Calculated properties

Compound & Space group & System & Method & Result & observed \\
\hline
HfZrRh$_2$Pd$_2$Ag$_2$ & Pmmm & 2 + 2 superlattice & PBEsol & optical reflectivity at a wavelength of 589 nm 60.44 %; refractive index at 589 nm 5.829; extinction coefficient at 589 nm 3.507; refractive index at 193 nm 1.198; extinction coefficient at 193 nm 1.999 & - \\
AgAuO$_2$ & P2$_1$/m & 2 + 2 superlattice & rev-vdW-DF2 & optical reflectivity at a wavelength of 589 nm 37.28 %; refractive index at 589 nm 2.564; extinction coefficient at 589 nm 1.911; refractive index at 193 nm 1.585; extinction coefficient at 193 nm 1.291 & - \\
W$_6$SnPb & Pm$\bar{3}$ & 1 + 1 superlattice & r2SCAN & optical reflectivity at a wavelength of 589 nm 55.17 %; refractive index at 589 nm 4.559; refractive index at 193 nm 1.838; extinction coefficient at 193 nm 2.475 & - \\
FeRuSi$_4$ & P4/mmm & 1 + 1 superlattice & rMS-RPBEl & optical reflectivity at a wavelength of 589 nm 43.05 %; refractive index at 589 nm 3.942; extinction coefficient at 589 nm 1.807; refractive index at 193 nm 2.529; extinction coefficient at 193 nm 2.994 & - \\
TaTiW$_2$ & P4/mmm & 1 + 1 superlattice & TM & optical reflectivity at a wavelength of 589 nm 47.95 %; refractive index at 589 nm 2.839; extinction coefficient at 589 nm 2.660; refractive index at 193 nm 1.054; extinction coefficient at 193 nm 2.998 & - \\
Ti$_6$GeSb & Amm2 & 1 + 1 superlattice & PBEsol & optical reflectivity at a wavelength of 589 nm 55.61 %; refractive index at 589 nm 3.135; extinction coefficient at 589 nm 3.339; refractive index at 193 nm 1.516; extinction coefficient at 193 nm 2.460 & - \\
BaSrMgZnSi$_2$ & Pm & 2 + 2 superlattice & PBEsol & optical reflectivity at a wavelength of 589 nm 55.88 %; refractive index at 589 nm 4.173; extinction coefficient at 589 nm 3.328; refractive index at 193 nm 0.690; extinction coefficient at 193 nm 1.755 & - \\
AgCuCdSnSe$_4$ & I$\bar{4}$ & - & SG4 & optical reflectivity at a wavelength of 589 nm 22.18 %; refractive index at 589 nm 2.605; extinction coefficient at 589 nm 0.628; refractive index at 193 nm 1.800; extinction coefficient at 193 nm 1.948 & - \\
V$_2$Pd & P4/nmm & - & PBEsol & optical reflectivity at a wavelength of 589 nm 64.08 %; extinction coefficient at 193 nm 2.422 & - \\
Al$_2$PSb & R$\bar{3}$m & - & r2SCAN+D4 & optical reflectivity at a wavelength of 589 nm 36.19 %; refractive index at 589 nm 2.982; extinction coefficient at 589 nm 1.684; refractive index at 193 nm 0.903; extinction coefficient at 193 nm 2.695 & - \\
linzhiite (iron disilicide) & - & - & WC & optical reflectivity at a wavelength of 589 nm 45.79 %; refractive index at 589 nm 3.907; extinction coefficient at 589 nm 2.179; refractive index at 193 nm 2.164; extinction coefficient at 193 nm 3.260 & FeSi2 (phase not stated): refractive index 5.5 (at 1000 nm, 298 K, approximate) \\
Zn$_2$InGaP$_2$O$_2$ & Pm & 1 + 1 superlattice & PBEsol & optical reflectivity at a wavelength of 589 nm 28.16 %; refractive index at 589 nm 3.076; extinction coefficient at 589 nm 0.716; refractive index at 193 nm 1.643; extinction coefficient at 193 nm 2.030 & - \\
V5Pd & P4/mmm & - & OFR2 & optical reflectivity at a wavelength of 589 nm 59.47 %; refractive index at 589 nm 3.165; extinction coefficient at 589 nm 3.726; refractive index at 193 nm 0.966; extinction coefficient at 193 nm 2.354 & - \\
D019 Ti$_3$Sn & - & - & PBEsol & optical reflectivity at a wavelength of 589 nm 51.55 %; refractive index at 589 nm 3.000; extinction coefficient at 589 nm 2.962; refractive index at 193 nm 1.430; extinction coefficient at 193 nm 2.467 & - \\
Mo$_2$RhCo & Pmmn & - & PBEsol & optical reflectivity at a wavelength of 589 nm 64.71 %; refractive index at 589 nm 4.664; extinction coefficient at 589 nm 4.559; refractive index at 193 nm 1.000; extinction coefficient at 193 nm 2.798 & - \\
ZrSnSi$_2$O$_8$ & P2/c & 2 + 2 superlattice & HSE06+BSE & optical reflectivity at a wavelength of 589 nm 12.03 %; refractive index at 589 nm 2.062 & - \\